Computed values

According to optB86b-vdW, Ag2 As1 Cu1 Te4 in I-4, no. 82 (using the Ag2CuPTe4 cell parameters) has a calculated band-gap energy of 0.00 eV.
At the HSE06 level, HgSe (mercury selenide) in P3_221, no. 154 (under uniaxial strain of +0.8% in the [1-100] direction) shows a calculated band-gap energy of 2.06 eV. In experiments on unstrained HgSe (F-43m), the band gap is 0.0 eV (zero-gap material).
According to LAK, Al2 Co4 Ge1 Si3 in Cm, no. 8 has a calculated band-gap energy of 0.00 eV.
At the PBEsol level, Al3 B1 N4 in R3m, no. 160 shows a calculated band-gap energy of 2.94 eV.
At the PBEsol level, Ge1 Si2 in P-3m1, no. 164 (+2.4% (0001) biaxial strain) (remark: doubtful: the gap is so narrow that the bands may be crossed or inverted) shows a calculated band-gap energy of 0.04 eV.
At the TASK level, Mg4 S1 Se4 Zn1 in P1, no. 1 shows a calculated band-gap energy of 4.65 eV.
According to HSE06+D3(BJ), Au2 C2 N2 O1 S1 in Pm, no. 6 has a calculated band-gap energy of 2.68 eV.
At the BEEF-vdW level, the Ni-Ir-Ga compound NiIr3Ga4 in Im-3m, no. 229 shows a calculated band-gap energy of 0.00 eV.
At the r2SCAN level, the Ru-Ni-Al compound RuNiAl in P3m1, no. 156 shows a calculated band-gap energy of 0.00 eV.
At the HSE06 level, Al6C3N2 in R-3m (-1% uniaxial strain along [1-100]) shows a calculated band-gap energy of 0.19 eV.
At the evGW@r2SCAN level, InGaAl8As4P6 in Pm (+1.5% biaxial strain in the (001) plane, other dimensions held) shows a calculated band-gap energy of 2.19 eV.
According to M06-SX, Cs3 F1 H2 in Cmmm, no. 65 has a calculated band-gap energy of 3.40 eV.
According to r2SCAN, Co2 Lu2 O3 Se2 in I4/mmm, no. 139 (remark: not the ground state) has a calculated band-gap energy of 0.00 eV.
According to LDA, Hf3Sc3CoSb2 in P-62m has a calculated band-gap energy of 0.00 eV.
According to LDA, C8H4Cl2N2 in C2/c, no. 15 (under an applied pressure of 2 GPa) has a calculated band-gap energy of 2.26 eV.
At the HSE06 level, sodium silver thallium fluoride (Na2AgTlF6) in R3, no. 146 shows a calculated band-gap energy of 2.96 eV.
At the EV93 level, Pt2Al3 in P-3m1 (-1% uniaxial strain along [11-20]) shows a calculated band-gap energy of 0.00 eV.
At the PBEsol+D3(BJ) level, CH4N2Se in Pmc2_1, no. 26 shows a calculated band-gap energy of 2.86 eV.
According to LDA, lead tin magnesium selenide (PbSnMgSe3) in Imm2, no. 44 has a calculated band-gap energy of 0.33 eV.
According to HSE06, pyrite-type GeN2 in Pa-3 has a calculated band-gap energy of 3.87 eV.
At the HSE06 level, CuInSnTeSe3 in P1 (-1.2% uniaxial strain along [010]) shows a calculated band-gap energy of 1.23 eV.
According to PBE0, B2 Ca2 O7 Si1 in P-42_1m, no. 113 (under uniaxial strain of +2% in the [100] direction) has a calculated band-gap energy of 8.32 eV.
According to MVS, C10H14O4Pt in P-1 has a calculated band-gap energy of 2.85 eV.
At the optB88-vdW level, the Hf-Fe-Ir compound Hf3FeIr2 in P4/mmm, no. 123 shows a calculated band-gap energy of 0.00 eV.